{"formula": "Ge–Ba pair (neutral atoms, isolated)", "case": "lowest-lying state found, classical elastic scattering, repulsive part of the interaction, vs. relative kinetic energy", "xc": "scalar-relativistic PBE0", "remark": "not checked against measurements", "momentum-transfer cross section (at 100 eV) [Å²]": 5.10, "momentum-transfer cross section (at 300 eV) [Å²]": 3.12, "momentum-transfer cross section (at 1000 eV) [Å²]": 1.72, "momentum-transfer cross section (at 3000 eV) [Å²]": 0.900}
{"formula": "an isolated pair of neutral F and Tc atoms", "case": "lowest electronic state found, classical scattering by the repulsive part of the potential, by centre-of-mass energy", "xc": "scalar-relativistic r2SCAN", "remark": "not checked against measurements", "momentum-transfer cross section (at 100 eV) [Å²]": 2.67, "momentum-transfer cross section (at 300 eV) [Å²]": 1.63, "momentum-transfer cross section (at 1000 eV) [Å²]": 0.855, "momentum-transfer cross section (at 3000 eV) [Å²]": 0.393}
{"formula": "B–Rh pair (neutral atoms, isolated)", "case": "lowest-lying state found, classical elastic scattering, repulsive part of the interaction, vs. relative kinetic energy", "xc": "scalar-relativistic CCSD(T)", "remark": "not checked against measurements", "momentum-transfer cross section (at 100 eV) [Å²]": 2.26, "momentum-transfer cross section (at 300 eV) [Å²]": 1.34, "momentum-transfer cross section (at 1000 eV) [Å²]": 0.620, "momentum-transfer cross section (at 3000 eV) [Å²]": 0.269}
{"formula": "Ne–Pb pair (neutral atoms, isolated)", "case": "lowest-lying state found, classical elastic scattering, repulsive part of the interaction, vs. relative kinetic energy", "xc": "scalar-relativistic LDA", "remark": "not checked against measurements", "momentum-transfer cross section (at 100 eV) [Å²]": 3.74, "momentum-transfer cross section (at 300 eV) [Å²]": 2.27, "momentum-transfer cross section (at 1000 eV) [Å²]": 1.16, "momentum-transfer cross section (at 3000 eV) [Å²]": 0.571}
{"formula": "As–Tl pair (neutral atoms, isolated)", "case": "lowest-lying state found, classical elastic scattering, repulsive part of the interaction, vs. relative kinetic energy", "xc": "scalar-relativistic r2SCAN", "remark": "not checked against measurements", "momentum-transfer cross section (at 100 eV) [Å²]": 4.91, "momentum-transfer cross section (at 300 eV) [Å²]": 3.22, "momentum-transfer cross section (at 1000 eV) [Å²]": 1.85, "momentum-transfer cross section (at 3000 eV) [Å²]": 1.02}
{"formula": "S–La pair (neutral atoms, isolated)", "case": "lowest-lying state found, classical elastic scattering, repulsive part of the interaction, vs. relative kinetic energy", "xc": "scalar-relativistic Hartree-Fock", "remark": "not checked against measurements", "momentum-transfer cross section (at 100 eV) [Å²]": 4.80, "momentum-transfer cross section (at 300 eV) [Å²]": 2.84, "momentum-transfer cross section (at 1000 eV) [Å²]": 1.37, "momentum-transfer cross section (at 3000 eV) [Å²]": 0.660}
{"formula": "Se–Ba pair (neutral atoms, isolated)", "case": "lowest-lying state found, classical elastic scattering, repulsive part of the interaction, vs. relative kinetic energy", "xc": "scalar-relativistic ωB97M-V", "remark": "not checked against measurements", "momentum-transfer cross section (at 100 eV) [Å²]": 5.49, "momentum-transfer cross section (at 300 eV) [Å²]": 3.35, "momentum-transfer cross section (at 1000 eV) [Å²]": 1.80, "momentum-transfer cross section (at 3000 eV) [Å²]": 0.942}
{"formula": "K–Ag pair (neutral atoms, isolated)", "case": "lowest-lying state found, classical elastic scattering, repulsive part of the interaction, vs. relative kinetic energy", "xc": "scalar-relativistic r2SCAN", "remark": "not checked against measurements", "momentum-transfer cross section (at 100 eV) [Å²]": 4.07, "momentum-transfer cross section (at 300 eV) [Å²]": 2.48, "momentum-transfer cross section (at 1000 eV) [Å²]": 1.35, "momentum-transfer cross section (at 3000 eV) [Å²]": 0.666}
{"formula": "N–Cr pair (neutral atoms, isolated)", "case": "lowest-lying state found, classical elastic scattering, repulsive part of the interaction, vs. relative kinetic energy", "xc": "scalar-relativistic CCSD(T)", "remark": "not checked against measurements", "momentum-transfer cross section (at 100 eV) [Å²]": 1.88, "momentum-transfer cross section (at 300 eV) [Å²]": 1.13, "momentum-transfer cross section (at 1000 eV) [Å²]": 0.535, "momentum-transfer cross section (at 3000 eV) [Å²]": 0.219}
{"formula": "Cl–Ge pair (neutral atoms, isolated)", "case": "lowest-lying state found, classical elastic scattering, repulsive part of the interaction, vs. relative kinetic energy", "xc": "scalar-relativistic ωB97M-V", "remark": "not checked against measurements", "momentum-transfer cross section (at 100 eV) [Å²]": 3.53, "momentum-transfer cross section (at 300 eV) [Å²]": 2.03, "momentum-transfer cross section (at 1000 eV) [Å²]": 1.03, "momentum-transfer cross section (at 3000 eV) [Å²]": 0.495}
{"formula": "Ne–Rb pair (neutral atoms, isolated)", "case": "lowest-lying state found, classical elastic scattering, repulsive part of the interaction, vs. relative kinetic energy", "xc": "scalar-relativistic Hartree-Fock", "remark": "not checked against measurements", "momentum-transfer cross section (at 100 eV) [Å²]": 3.15, "momentum-transfer cross section (at 300 eV) [Å²]": 1.78, "momentum-transfer cross section (at 1000 eV) [Å²]": 0.874, "momentum-transfer cross section (at 3000 eV) [Å²]": 0.391}
{"formula": "Al–Sb pair (neutral atoms, isolated)", "case": "lowest-lying state found, classical elastic scattering, repulsive part of the interaction, vs. relative kinetic energy", "xc": "scalar-relativistic ωB97M-V", "remark": "not checked against measurements", "momentum-transfer cross section (at 100 eV) [Å²]": 3.87, "momentum-transfer cross section (at 300 eV) [Å²]": 2.33, "momentum-transfer cross section (at 1000 eV) [Å²]": 1.20}
{"formula": "an isolated pair of neutral Cu and Os atoms", "case": "lowest electronic state found, classical scattering by the repulsive part of the potential, by centre-of-mass energy", "xc": "scalar-relativistic CCSD(T)", "remark": "not checked against measurements; less sure, as one determinant describes the pair poorly", "momentum-transfer cross section (at 100 eV) [Å²]": 4.24}
{"formula": "N–Te pair (neutral atoms, isolated)", "case": "lowest-lying state found, classical elastic scattering, repulsive part of the interaction, vs. relative kinetic energy", "xc": "scalar-relativistic CCSD(T)", "remark": "not checked against measurements", "momentum-transfer cross section (at 100 eV) [Å²]": 3.12, "momentum-transfer cross section (at 300 eV) [Å²]": 1.79, "momentum-transfer cross section (at 1000 eV) [Å²]": 0.859, "momentum-transfer cross section (at 3000 eV) [Å²]": 0.380}
{"formula": "O–Mn pair (neutral atoms, isolated)", "case": "lowest-lying state found, classical elastic scattering, repulsive part of the interaction, vs. relative kinetic energy", "xc": "scalar-relativistic ωB97M-V", "remark": "not checked against measurements", "momentum-transfer cross section (at 100 eV) [Å²]": 1.95, "momentum-transfer cross section (at 300 eV) [Å²]": 1.16, "momentum-transfer cross section (at 1000 eV) [Å²]": 0.583, "momentum-transfer cross section (at 3000 eV) [Å²]": 0.247}
{"formula": "Sr–I pair (neutral atoms, isolated)", "case": "lowest-lying state found, classical elastic scattering, repulsive part of the interaction, vs. relative kinetic energy", "xc": "scalar-relativistic Hartree-Fock", "remark": "not checked against measurements", "momentum-transfer cross section (at 100 eV) [Å²]": 6.13, "momentum-transfer cross section (at 300 eV) [Å²]": 3.60, "momentum-transfer cross section (at 1000 eV) [Å²]": 1.91, "momentum-transfer cross section (at 3000 eV) [Å²]": 1.00}